DFT results

Compound & System & Theory & Remark & Result \\
\hline
clean W(110) surface & MoCl5 adsorbed on a full inhibitor layer of benzoic acid (bound by PhCOOH → C7H5O2* + ½ H2; 2.0 per nm²), 1.48 nm² cell & transition-state theory on optB88-vdW//r²SCAN+rVV10 & not checked against measurements; the inhibitors move aside, over an unknown barrier; with estimated vibrations & k$_{B}$ T² d ln k$_{des}$/dT for molecular desorption at 400 °C 1.49 eV; log10 of the first-order rate constant for molecular desorption in s⁻¹ at 250 °C 3.3; log10 of the first-order rate constant for molecular desorption in s⁻¹ at 400 °C 6.6; log10 of the first-order rate constant for molecular desorption in s⁻¹ at 550 °C 8.6 \\
amorphous HfO2 with 6.7 OH per nm² & ZrCl4 adsorbed on a full inhibitor layer of (dimethylamino)trimethylsilane (bound by SiMe3(NMe2) + H* → SiC3H9* + C2H7N; 2.5 per nm²), less one molecule per cell,, 1.19 nm² cell & transition-state theory on optB88-vdW//r²SCAN+rVV10 & not checked against measurements; one patch of a glass that a learned potential made; with estimated vibrations & k$_{B}$ T² d ln k$_{des}$/dT for molecular desorption at 250 °C 2.10 eV; log10 of the first-order rate constant for molecular desorption in s⁻¹ at 150 °C -5.9; log10 of the first-order rate constant for molecular desorption in s⁻¹ at 250 °C -1.1; log10 of the first-order rate constant for molecular desorption in s⁻¹ at 350 °C 2.1 \\
amorphous SiO2 with 4.1 OH per nm² & bis(1-dimethylamino-2-propoxo)copper adsorbed, 1.45 nm² cell & transition-state theory on optB88-vdW//r²SCAN+rVV10 & not checked against measurements; one patch of a glass that a learned potential made; the slab has a lower form & k$_{B}$ T² d ln k$_{des}$/dT for molecular desorption at 250 °C 2.22 eV; log10 of the first-order rate constant for molecular desorption in s⁻¹ at 150 °C -6.4; log10 of the first-order rate constant for molecular desorption in s⁻¹ at 250 °C -1.4; log10 of the first-order rate constant for molecular desorption in s⁻¹ at 350 °C 2.0; log10 of the first-order rate constant for molecular desorption in s⁻¹ at 450 °C 4.5 \\
clean Ru(0001) surface & bis(cyclopentadienyl)dimethylhafnium adsorbed on a full inhibitor layer of (dimethylamino)trimethylsilane (bound by SiMe3(NMe2) → SiC5H14N* + ½ H2; 1.9 per nm²), 1.57 nm² cell & transition-state theory on optB88-vdW//r²SCAN+rVV10 & not checked against measurements; with estimated vibrations & k$_{B}$ T² d ln k$_{des}$/dT for molecular desorption at 250 °C 0.65 eV; log10 of the first-order rate constant for molecular desorption in s⁻¹ at 150 °C 10.1; log10 of the first-order rate constant for molecular desorption in s⁻¹ at 250 °C 11.6; log10 of the first-order rate constant for molecular desorption in s⁻¹ at 350 °C 12.5 \\
clean TiN (100) facet & tris(methylcyclopentadienyl)yttrium adsorbed, 1.16 nm² cell & transition-state theory on r²SCAN+rVV10 & not checked against measurements & k$_{B}$ T² d ln k$_{des}$/dT for molecular desorption at 250 °C 1.04 eV; log10(A$_{des}$ / s⁻¹) for molecular desorption at 250 °C 18.0; log10 of the first-order rate constant for molecular desorption in s⁻¹ at 150 °C 5.5; log10 of the first-order rate constant for molecular desorption in s⁻¹ at 250 °C 7.9; log10 of the first-order rate constant for molecular desorption in s⁻¹ at 350 °C 9.5; log10 of the first-order rate constant for molecular desorption in s⁻¹ at 450 °C 10.6 \\